Calculated properties

At the binary-encounter-Bethe (BEB) theory on Hartree-Fock orbitals with an ωB97M-V threshold level, gaseous PtHMe(cod) (name: (1,5-cyclooctadiene)hydrido(methyl)platinum) (remark: not checked against measurements) shows a total electron ionization cross section at 50 eV of 26.7 Å², a total electron ionization cross section at 70 eV of 28.3 Å², a total electron ionization cross section at 100 eV of 27.6 Å², a total electron ionization cross section at 200 eV of 22.0 Å², a total electron ionization cross section at 500 eV of 13.0 Å² and a total electron ionization cross section at 1000 eV of 7.87 Å². At the binary-encounter-Bethe (BEB) theory on G0W0 levels//ωB97X-D3(BJ) level, gaseous Mo(CO)2(PH3) (name: dicarbonyl(phosphine)molybdenum) (remark: not checked against measurements) shows a total electron ionization cross section at 50 eV of 18.4 Å², a total electron ionization cross section at 70 eV of 19.1 Å², a total electron ionization cross section at 100 eV of 18.5 Å², a total electron ionization cross section at 200 eV of 14.7 Å², a total electron ionization cross section at 500 eV of 8.63 Å² and a total electron ionization cross section at 1000 eV of 5.24 Å². According to binary-encounter-Bethe (BEB) theory on G0W0 levels//ωB97X-D3(BJ), gaseous Cu(NMe2) (name: (dimethylamido)copper) (remark: not checked against measurements) has a total electron ionization cross section at 50 eV of 12.4 Å², a total electron ionization cross section at 70 eV of 13.3 Å², a total electron ionization cross section at 100 eV of 13.2 Å², a total electron ionization cross section at 200 eV of 11.3 Å², a total electron ionization cross section at 500 eV of 7.21 Å² and a total electron ionization cross section at 1000 eV of 4.58 Å². At the binary-encounter-Bethe (BEB) theory on G0W0 levels//ωB97X-D3(BJ) level, gaseous Ir(CO)(N2) (name: carbonyl(dinitrogen)iridium) (remark: not checked against measurements) shows a total electron ionization cross section at 50 eV of 12.7 Å², a total electron ionization cross section at 70 eV of 13.5 Å², a total electron ionization cross section at 100 eV of 13.3 Å², a total electron ionization cross section at 200 eV of 10.8 Å², a total electron ionization cross section at 500 eV of 6.56 Å² and a total electron ionization cross section at 1000 eV of 4.02 Å². At the binary-encounter-Bethe (BEB) theory on G0W0 levels//ωB97X-D3(BJ) level, gaseous SnH3(NiPr2) (name: (diisopropylamido)trihydridotin) (remark: not checked against measurements) shows a total electron ionization cross section at 50 eV of 24.5 Å², a total electron ionization cross section at 70 eV of 25.6 Å², a total electron ionization cross section at 100 eV of 24.5 Å², a total electron ionization cross section at 200 eV of 19.0 Å², a total electron ionization cross section at 500 eV of 10.9 Å² and a total electron ionization cross section at 1000 eV of 6.57 Å². At the binary-encounter-Bethe (BEB) theory on G0W0 levels//ωB97X-D3(BJ) level, gaseous Te(SiMe3)2 (name: bis(trimethylsilyl)tellurium) (remark: not checked against measurements) shows a total electron ionization cross section at 50 eV of 32.3 Å², a total electron ionization cross section at 70 eV of 32.8 Å², a total electron ionization cross section at 100 eV of 30.8 Å², a total electron ionization cross section at 200 eV of 23.2 Å², a total electron ionization cross section at 500 eV of 13.1 Å² and a total electron ionization cross section at 1000 eV of 7.79 Å². According to binary-encounter-Bethe (BEB) theory on G0W0 levels//ωB97X-D3(BJ), gaseous Ir(MeCp)(chd) (name: (1,3-cyclohexadiene)(methylcyclopentadienyl)iridium) (remark: not checked against measurements) has a total electron ionization cross section at 50 eV of 38.4 Å², a total electron ionization cross section at 70 eV of 39.8 Å², a total electron ionization cross section at 100 eV of 38.2 Å², a total electron ionization cross section at 200 eV of 29.9 Å², a total electron ionization cross section at 500 eV of 17.4 Å² and a total electron ionization cross section at 1000 eV of 10.5 Å². At the binary-encounter-Bethe (BEB) theory on Hartree-Fock orbitals with an ωB97M-V threshold level, gaseous CoCp(thf) (name: (cyclopentadienyl)(tetrahydrofuran)cobalt) (remark: not checked against measurements) shows a total electron ionization cross section at 50 eV of 23.8 Å², a total electron ionization cross section at 70 eV of 25.8 Å², a total electron ionization cross section at 100 eV of 25.7 Å², a total electron ionization cross section at 200 eV of 21.4 Å², a total electron ionization cross section at 500 eV of 13.1 Å² and a total electron ionization cross section at 1000 eV of 8.14 Å².